When a V_Pd^0 center (site 1 of 3) in CaPd6Cu6 (space group C2/m, No. 12) (26-atom cell) is calculated with BEEF-vdW, the D(E) averaged from about 0.4 eV below to about 0.4 eV above E_F is 0.350 states/eV per atom.

We ran BLYP on LaPdGeN (space group P4/nmm, No. 129) and found that its D(E) averaged from about 0.4 eV below to about 0.4 eV above E_F is 0.397 states/eV per atom.

We ran DFT-r2SCAN on a Zn_Al center in Sr2CaPt7Al2 (space group C2/m, No. 12) (1 in 6) and found that its D(E) averaged from about 0.4 eV below to about 0.4 eV above E_F is 0.391 states/eV per atom.

When an Ag_Mo center in MoP2 (molybdenum diphosphide) (space group Cmc21, No. 36) (1 in 12) is calculated with DFT-r2SCAN, the D(E) averaged from about 0.4 eV below to about 0.4 eV above E_F is 0.210 states/eV per atom.

We ran HSEsol on a Ba_Rb center in RbO8 (space group P-1, No. 2) (16.7% Ba) and found that its D(E) averaged from about 0.4 eV below to about 0.4 eV above E_F is 0.152 states/eV per atom.

When TaMoN (space group P4/nmm, No. 129) is calculated with DFT-PBEsol, the D(E) averaged from about 0.4 eV below to about 0.4 eV above E_F is 0.246 states/eV per atom.

We ran DFT-HSE06 on a Zr_Sc center (8-fold site) in Sc3PtNi2 (space group P4/mmm, No. 123) (1 in 12) and found that its D(E) averaged from about 0.4 eV below to about 0.4 eV above E_F is 0.512 states/eV per atom.

When Zr substituting for Mo in alpha-MoB2 (space group P6/mmm) (12.5% Zr) is calculated with DFT-HSE06, the D(E) averaged from about 0.4 eV below to about 0.4 eV above E_F is 0.357 states/eV per atom.

We ran HISS on Pt5ZnAs (space group P4/mmm) and found that its D(E) averaged from about 0.4 eV below to about 0.4 eV above E_F is 0.318 states/eV per atom.

We ran DFT-HSE06 on Mn substituting for Mg (next to 12 Mg) in Mg14CuBi (space group P-6m2) (1 in 28) and found that its D(E) averaged from about 0.4 eV below to about 0.4 eV above E_F is 0.370 states/eV per atom, its electron spin polarization in an energy window around E_F is -4.47 %, its total spin moment per cell is 3.805 μ_B and its largest single-site spin moment (m_max) is 4.593 μ_B.

We ran MS-B86bl on BaPd4B (space group Pnma) and found that its D(E) averaged from about 0.4 eV below to about 0.4 eV above E_F is 0.291 states/eV per atom.

When La3PdGa3Ge2 (space group P-62m, No. 189) is calculated with r²SCAN+SOC, the D(E) averaged from about 0.4 eV below to about 0.4 eV above E_F is 0.419 states/eV per atom.

When HfTi3Ir2Al16 (space group I4mm) is calculated with r²SCAN+D3(BJ)-ATM, the D(E) averaged from about 0.4 eV below to about 0.4 eV above E_F is 0.404 states/eV per atom and the mixing energy relative to Hf2IrAl8 and Ti2IrAl8 in the P4/mmm structure is 2.218 meV per atom.

When a Bi_Si center in Hf5Si3 (space group P63/mcm, No. 193) (1 in 12) is calculated with DFT-HSE06, the D(E) averaged from about 0.4 eV below to about 0.4 eV above E_F is 0.390 states/eV per atom.

When Zr2CoNiSb2 (space group I-42d, No. 122) is calculated with BEEF-vdW, the D(E) averaged from about 0.4 eV below to about 0.4 eV above E_F is 0.490 states/eV per atom.

When Zr3Ta4C7 (space group C2/m, No. 12) is calculated with vdW-DF3-opt2, the D(E) averaged from about 0.4 eV below to about 0.4 eV above E_F is 0.277 states/eV per atom.

When a Vac_V^0 center (site 2 of 3) in HfV3O8 (space group Cm, No. 8) (36-atom cell) is calculated with DFT-HSE06, the D(E) averaged from about 0.4 eV below to about 0.4 eV above E_F is 0.000 states/eV per atom, the total spin moment per cell is 4 μ_B and the largest single-site spin moment (m_max) is 0.847 μ_B.

We ran WC on Y4CoCuS2 (space group Pm, No. 6) and found that its D(E) averaged from about 0.4 eV below to about 0.4 eV above E_F is 0.678 states/eV per atom.

When Au3In4Sn2 (space group P-3m1, No. 164) is calculated with DFT-HSE06, the D(E) averaged from about 0.4 eV below to about 0.4 eV above E_F is 0.320 states/eV per atom.

We ran OFR2 on Y substituting for Ca in Ca2Pd9Sb4 (space group P-3m1) (25% Y) and found that its D(E) averaged from about 0.4 eV below to about 0.4 eV above E_F is 0.500 states/eV per atom.

When HfZrC2 (space group P-3m1) is calculated with DFT-r2SCAN, the D(E) averaged from about 0.4 eV below to about 0.4 eV above E_F is 0.134 states/eV per atom.

We ran DFT-PBEsol on a V_Au^0 center (site 3 of 7) in Pd3Au13 (space group Amm2, No. 38) (32-atom cell) and found that its D(E) averaged from about 0.4 eV below to about 0.4 eV above E_F is 0.340 states/eV per atom.

When a Zn_As^0 center (4-fold site) in Ba2Pd4ZnAs3 (space group P-4m2, No. 115) (30-atom cell) is calculated with DFT-r2SCAN, the D(E) averaged from about 0.4 eV below to about 0.4 eV above E_F is 0.506 states/eV per atom.

When an Al_As center in La4BiAs2 (space group P21/m, No. 11) (1 in 8) is calculated with DFT-r2SCAN, the D(E) averaged from about 0.4 eV below to about 0.4 eV above E_F is 0.756 states/eV per atom.

When an In_Ag center in AuAg2Sn (space group P4/mmm, No. 123) (1 in 16) is calculated with LDA (VWN), the D(E) averaged from about 0.4 eV below to about 0.4 eV above E_F is 0.323 states/eV per atom.

When a C_i^0 center in Ti4V2C3N3 (space group P3m1, No. 156) (48-atom cell) is calculated with DFT-r2SCAN, the D(E) averaged from about 0.4 eV below to about 0.4 eV above E_F is 0.404 states/eV per atom.

When a V_Y^0 center in YPt5As (space group P4/mmm, No. 123) (28-atom cell) is calculated with DFT-PBEsol, the D(E) averaged from about 0.4 eV below to about 0.4 eV above E_F is 0.390 states/eV per atom.

When a Sb_Ge center (4-fold site) in Ti2IrGe2 (space group C2/m, No. 12) (1 in 12) is calculated with optB88-vdW, the D(E) averaged from about 0.4 eV below to about 0.4 eV above E_F is 0.658 states/eV per atom.

We ran DFT-PBEsol on Co3Cu3S8 (space group R-3m, No. 166) and found that its D(E) averaged from about 0.4 eV below to about 0.4 eV above E_F is 0.578 states/eV per atom.

We ran BEEF-vdW on a V_Co^0 center in Co4PtNi4 (space group I4/mmm, No. 139) (27-atom cell) and found that its D(E) averaged from about 0.4 eV below to about 0.4 eV above E_F is 1.137 states/eV per atom, its electron spin polarization in an energy window around E_F is -64.04 %, its total spin moment per cell is 27.29 μ_B and its largest single-site spin moment (m_max) is 1.811 μ_B.

We ran HSEsol on a V_N^0 center (next to 2 Sc and 4 Zr) in Sc3Zr5N8 (space group R-3m, No. 166) (32-atom cell) and found that its D(E) averaged from about 0.4 eV below to about 0.4 eV above E_F is 0.207 states/eV per atom.

When a Ti_V center (8-fold site) in V5B2C (space group I4/mcm, No. 140) (10% Ti) is calculated with WC, the D(E) averaged from about 0.4 eV below to about 0.4 eV above E_F is 0.575 states/eV per atom.